Computed values

VWSe3Te (P3m1) | HSE06+D3(BJ) | cell volume per atom: 20 Å3/atom
KIBr₂ (P6₃/mmc, #194) | HSE06 | cell volume per atom: 50 Å3/atom
Cu₂ZnGeS₃Te (Cm, #8) | HSE06 | cell volume per atom: 21 Å3/atom
Cd₃HgZn₂S₆ (P3m1, #156) | PBEsol | cell volume per atom: 23 Å3/atom
InSn₂ (Fmmm, #69) | r²SCAN | cell volume per atom: 27 Å3/atom
RuCuNiAl₃ (P3m1, #156) | LDA | cell volume per atom: 12 Å3/atom
Ga₃BNSb₃ (Amm2, #38) | PET-OMAD-S (machine-learned potential) | cell volume per atom: 21 Å3/atom
FrKI₂ (R3̄m, #166) | BEEF-vdW | cell volume per atom: 56 Å3/atom
Rb₂LiYI₆ (Fm3̄m, #225) | SevenNet-0 (machine-learned potential) | cell volume per atom: 43 Å3/atom
Na₄H₂O₂BrCl (Pm, #6) | PBEsol | cell volume per atom: 16 Å3/atom
SrRu₂S₄O₂ (C2, #5) | MACE-MPA-0 (machine-learned potential) (remark: doubtful: it relaxed to a cell whose proportions differ from the given one's by over 8%) | cell volume per atom: 19 Å3/atom
ordered In₀.₅Ga₀.₂₅Al₀.₂₅Sb₀.₇₅As₀.₂₅ (P1, #1), +2% (001) biaxial strain | r²SCAN | cell volume per atom: 31 Å3/atom
Rb₃Cr₃Se₂S₄ (P1, #1) | r²SCAN | cell volume per atom: 23 Å3/atom
CoNiGe₄ (R3̄m, #166) | r²SCAN | cell volume per atom: 15 Å3/atom
NbWSi (Pnma, #62) | PBEsol | cell volume per atom: 15 Å3/atom
Hf₃MoSi₂ (P2/m, #10) | HSE06 | cell volume per atom: 17 Å3/atom